First-principles data

HSE06+BSE predicts that Zr2HfS2Se4 in P3m1 (+0.75% biaxial strain in the (0001) plane) has a median optical excitation energy of 3.270 eV.
BEEF-vdW predicts that TlSe-type In0.5Ga0.5Se (uniaxially strained by +0.8% along [110]) has a computed electronic band gap of 0.15 eV.
r²SCAN predicts that ZnY2Cu2 in #127 has an enthalpy of formation of -0.28 eV/atom.
HSE gives ordered Ta1.5Nb0.5O5 in #1 (uniaxially strained by +1.5% along [100]) a computed Eg (direct) of 4.613 eV.
PBEsol+SOC gives Co5PdGe3 in Amm2 a net magnetization of 0.46 μB per atom.
LDA gives Pd7Al in #139 a near-Fermi-level density of states (DOS, window half-width ≈ 0.2 eV) of 1.149 states/eV per atom.
HSE06+D3 gives Kr in Fm-3m (+1% biaxial strain in the (111) plane) (remark: doubtful) a harmonic mean of the directional hole effective masses of 2.972 m₀.
TASK predicts that As2SeSBr2 in #6 has a harmonic mean of the directional hole effective masses of 1.144 m₀.
GGA-PBEsol gives a 2D form of As2Se3 (under an in-plane biaxial strain of +1.2%) an ionization potential of 5.23 eV.
HSE06+D3 gives C12H10Br2ZnN2O4 in P-1 (on the lattice of C12H10Cl2ZnN2O4) a computed electronic band gap of 2.91 eV.
PBEsol+D3(BJ) gives SnH3Br in #36 a volume of 17.0 Å³ per atom.
GGA-PBEsol predicts that La2NiCuSi4 in #38 (-2.4% equibiaxial strain in (001)) has a volume of 17.3 Å³ per atom.